| compound | symmetry | theory | result |
|---|---|---|---|
| orthorhombic SrGeSe2 | Pmc21 | r2SCAN+rVV10 | magnitude of the Ge quadrupole coupling constant 63.6 MHz; highest-frequency Ge NQR line 10.6 MHz |
| tetragonal InNi2MnN | P4/mmm | r²SCAN | magnitude of the Ni quadrupole coupling constant 5.29 MHz; highest-frequency Ni NQR line 2.65 MHz; electric field gradient (EFG) Vzz at indium nuclei 3.86 ×10²¹ V/m²; electric field gradient asymmetry η at the indium nucleus 0.00; magnitude of the In quadrupole coupling constant 72.1 MHz; highest-frequency In NQR line 12.0 MHz |
| monoclinic Co2CuF9 | C2 | r2SCAN+U | magnitude of the Co quadrupole coupling constant 200 MHz; highest-frequency Co NQR line 42.7 MHz |
| rhombohedral AlTi2N | R3m | r²SCAN | magnitude of the N quadrupole coupling constant 0.172 MHz; highest-frequency N NQR line 0.129 MHz |
| tetragonal Pt9V2Mg | P4/mmm | r²SCAN | magnitude of the V quadrupole coupling constant 3.63 MHz; highest-frequency V NQR line 0.778 MHz |
| triclinic CuAsO2 | P-1 | r2SCAN+rVV10 | magnitude of the As quadrupole coupling constant 195 MHz; highest-frequency As NQR line 104 MHz |
| LaNi2RuGa4 | R-3m | r²SCAN | magnitude of the Ni quadrupole coupling constant 3.72 MHz; highest-frequency Ni NQR line 1.86 MHz; electric field gradient (EFG) Vzz at ruthenium nuclei -1.67 ×10²¹ V/m²; electric field gradient asymmetry η at the ruthenium nucleus 0.00; magnitude of the Ru quadrupole coupling constant 18.5 MHz; highest-frequency Ru NQR line 5.56 MHz |
| orthorhombic CuCoZr2 | Amm2 | r²SCAN | magnitude of the Cu quadrupole coupling constant 28.8 MHz; highest-frequency Cu NQR line 14.4 MHz |
| orthorhombic GaKCl4 | Pnma | r2SCAN+rVV10 | magnitude of the Ga quadrupole coupling constant 2.87 MHz; highest-frequency Ga NQR line 1.43 MHz |
| orthorhombic TaCu2CsS4 | Ama2 | r2SCAN+rVV10 | magnitude of the Ta quadrupole coupling constant 815 MHz; highest-frequency Ta NQR line 174 MHz |
| BaZnMnSe3 | Cmcm | r2SCAN+rVV10 | magnitude of the Zn quadrupole coupling constant 7.70 MHz; highest-frequency Zn NQR line 2.20 MHz; electric field gradient (EFG) Vzz at manganese nuclei 0.79 ×10²¹ V/m²; electric field gradient asymmetry η at the manganese nucleus 0.05; magnitude of the Mn quadrupole coupling constant 6.28 MHz; highest-frequency Mn NQR line 1.88 MHz |
| C4H4N2NiO10V4 | Cmcm | r2SCAN+rVV10 | magnitude of the V quadrupole coupling constant 7.75 MHz; highest-frequency V NQR line 1.64 MHz |
| orthorhombic GaScMgO4 | Imma | r²SCAN | magnitude of the Sc quadrupole coupling constant 6.40 MHz; highest-frequency Sc NQR line 1.26 MHz; electric field gradient (EFG) Vzz at gallium nuclei -1.98 ×10²¹ V/m²; electric field gradient asymmetry η at the gallium nucleus 0.77; magnitude of the Ga quadrupole coupling constant 8.17 MHz; highest-frequency Ga NQR line 4.47 MHz |
| tetragonal MoCrSiO6 | P42nm | r2SCAN+U | magnitude of the Mo quadrupole coupling constant 6.15 MHz; highest-frequency Mo NQR line 1.79 MHz; electric field gradient (EFG) Vzz at silicon nuclei 0.70 ×10²¹ V/m²; electric field gradient asymmetry η at the silicon nucleus 0.32 |
| monoclinic NiCo2Zr2 | C2/c | r²SCAN | magnitude of the Co quadrupole coupling constant 18.1 MHz; highest-frequency Co NQR line 3.78 MHz; electric field gradient (EFG) Vzz at nickel nuclei -2.71 ×10²¹ V/m²; electric field gradient asymmetry η at the nickel nucleus 0.45; magnitude of the Ni quadrupole coupling constant 10.6 MHz; highest-frequency Ni NQR line 5.48 MHz |
| tetragonal AlAg3Pd4 | I4/mmm | r²SCAN | magnitude of the Al quadrupole coupling constant 1.90 MHz; highest-frequency Al NQR line 0.569 MHz |